Calculated properties

[PBEsol + SOC] PtNiSi2 in #11: (1/ρ)(dρ/dT) at 300 K = 0.38 % per K, volume resistivity at 77 K = 3.1 uOhm cm, resistivity of a 8 nm nanowire along the most favorable of the three axes at 300 K = 33 uOhm cm, current-weighted MFP at 300 K = 7.2 nm, Drude scattering time τ at 300 K = 11 fs, electronic thermal conductivity from the Wiedemann–Franz law at 300 K = 34 W/m·K
[r2SCAN] InAgY2 in #225: (1/ρ)(dρ/dT) at 300 K = 0.34 % per K, volume resistivity at 77 K = 13 uOhm cm, resistivity of a 8 nm nanowire along the most favorable of the three axes at 300 K = 74 uOhm cm, current-weighted MFP at 300 K = 4.5 nm, Drude scattering time τ at 300 K = 9.9 fs, electronic thermal conductivity from the Wiedemann–Franz law at 300 K = 13 W/m·K
[r2SCAN] rock salt yttrium phosphide in #225: (1/ρ)(dρ/dT) at 300 K = 0.41 % per K, volume resistivity at 77 K = 2.7 uOhm cm, resistivity of a 8 nm nanowire along the most favorable of the three axes at 300 K = 140 uOhm cm, current-weighted MFP at 300 K = 28 nm, Drude scattering time τ at 300 K = 45 fs, electronic thermal conductivity from the Wiedemann–Franz law at 300 K = 19 W/m·K
[r2SCAN] Rh3Zn2Sn in P-3m1: (1/ρ)(dρ/dT) at 300 K = 0.36 % per K, volume resistivity at 77 K = 0.76 uOhm cm, resistivity of a 8 nm nanowire along the most favorable of the three axes at 300 K = 22 uOhm cm, current-weighted MFP at 300 K = 47 nm, Drude scattering time τ at 300 K = 50 fs, electronic thermal conductivity from the Wiedemann–Franz law at 300 K = 160 W/m·K
[r2SCAN] RuMg2Y2 in #139: (1/ρ)(dρ/dT) at 300 K = 0.36 % per K, volume resistivity at 77 K = 1.9 uOhm cm, resistivity of a 8 nm nanowire along the most favorable of the three axes at 300 K = 18 uOhm cm, current-weighted MFP at 300 K = 14 nm, Drude scattering time τ at 300 K = 20 fs, electronic thermal conductivity from the Wiedemann–Franz law at 300 K = 60 W/m·K
[r2SCAN] Ru2YP2 in #139: (1/ρ)(dρ/dT) at 300 K = 0.39 % per K, volume resistivity at 77 K = 2.6 uOhm cm, resistivity of a 8 nm nanowire along the most favorable of the three axes at 300 K = 23 uOhm cm, current-weighted MFP at 300 K = 8.7 nm, Drude scattering time τ at 300 K = 12 fs, electronic thermal conductivity from the Wiedemann–Franz law at 300 K = 35 W/m·K
[r2SCAN] HfAl4C4 in P-3m1: (1/ρ)(dρ/dT) at 300 K = 0.47 % per K, volume resistivity at 77 K = 10 uOhm cm, resistivity of a 8 nm nanowire along the most favorable of the three axes at 300 K = 110 uOhm cm, current-weighted MFP at 300 K = 6.4 nm, Drude scattering time τ at 300 K = 15 fs, electronic thermal conductivity from the Wiedemann–Franz law at 300 K = 6.7 W/m·K
[r2SCAN] Ga3Zr2 in #43: (1/ρ)(dρ/dT) at 300 K = 0.36 % per K, volume resistivity at 77 K = 6.1 uOhm cm, resistivity of a 8 nm nanowire along the most favorable of the three axes at 300 K = 41 uOhm cm, current-weighted MFP at 300 K = 5.5 nm, Drude scattering time τ at 300 K = 11 fs, electronic thermal conductivity from the Wiedemann–Franz law at 300 K = 18 W/m·K
[r2SCAN] MoHfP in #189: (1/ρ)(dρ/dT) at 300 K = 0.38 % per K, volume resistivity at 77 K = 5.6 uOhm cm, resistivity of a 8 nm nanowire along the most favorable of the three axes at 300 K = 44 uOhm cm, current-weighted MFP at 300 K = 6.8 nm, Drude scattering time τ at 300 K = 16 fs, electronic thermal conductivity from the Wiedemann–Franz law at 300 K = 17 W/m·K
[r2SCAN] AgMgBaGe2 in #119: (1/ρ)(dρ/dT) at 300 K = 0.36 % per K, volume resistivity at 77 K = 3.2 uOhm cm, resistivity of a 8 nm nanowire along the most favorable of the three axes at 300 K = 40 uOhm cm, current-weighted MFP at 300 K = 13 nm, Drude scattering time τ at 300 K = 17 fs, electronic thermal conductivity from the Wiedemann–Franz law at 300 K = 40 W/m·K
[PBEsol + SOC] BaIr2P2 in I4/mmm: (1/ρ)(dρ/dT) at 300 K = 0.37 % per K, volume resistivity at 77 K = 6.8 uOhm cm, resistivity of a 8 nm nanowire along the most favorable of the three axes at 300 K = 57 uOhm cm, current-weighted MFP at 300 K = 3.9 nm, Drude scattering time τ at 300 K = 7.2 fs, electronic thermal conductivity from the Wiedemann–Franz law at 300 K = 18 W/m·K
[PBEsol + SOC] PbPdCa in #189: (1/ρ)(dρ/dT) at 300 K = 0.34 % per K, volume resistivity at 77 K = 9.4 uOhm cm, resistivity of a 8 nm nanowire along the most favorable of the three axes at 300 K = 63 uOhm cm, current-weighted MFP at 300 K = 6.5 nm, Drude scattering time τ at 300 K = 12 fs, electronic thermal conductivity from the Wiedemann–Franz law at 300 K = 17 W/m·K